Relaxed structures from a DFT study of perovskite CaTiO3 with 1 Y for Ti and 1 Nb for Ti in 8 formula units; lowest arrangement found, stress-free

They can include metastable forms, forms that only their symmetry keeps from distorting, and reference structures, such as a clean host or a free molecule. Many lattices were held, and may come from another functional. Learned potentials proposed many of the starting structures, and made any amorphous part.

A crystal, started in the perovskite structure (8 Ca, 1 Nb, 24 O, 6 Ti and 1 Y atoms), relaxed in PBEsol with the lattice free:
40
Lattice="7.7158 0.0126 -0.0999 0.0125 7.7569 -0.0235 -0.0996 -0.0234 7.7149" pbc="T T T"
O 2.251 2.293 -0.022
Ca 7.488 0.02 0.078
O 2.272 5.188 0.095
Ca 3.865 0.064 0.252
O 7.682 5.525 1.4
O 1.784 7.707 1.351
O 0.006 2.174 1.631
O 5.497 3.868 1.649
Ti 1.94 5.905 1.819
Ti 5.861 1.967 1.895
Ti 5.832 5.832 1.855
O 6.091 0.015 2.024
Ti 2.003 1.969 1.974
O 3.869 6.076 2.149
O 3.866 1.617 2.169
O 2.118 3.752 2.376
Ca 0.065 3.937 3.522
Ca 4.127 3.914 3.598
O 1.498 6.162 3.631
O 6.146 5.584 3.691
O 1.635 1.426 3.813
O 6.084 2.276 3.76
Ca 3.687 7.65 3.859
Ca 7.473 7.705 3.941
O 3.969 5.497 5.21
O 5.432 0.118 5.316
O 3.802 2.441 5.421
O 1.25 3.709 5.442
Ti 5.772 1.871 5.727
Nb 1.943 1.93 5.753
Ti 5.751 5.739 5.778
Y 1.887 5.777 5.755
O 2.487 0.1 6.04
O 7.52 6.348 5.968
O -0.073 1.51 6.105
O 6.022 3.912 6.084
Ca 4.028 3.821 7.528
O 5.402 1.689 7.622
Ca 0.14 3.784 7.648
O 5.327 6.107 7.6
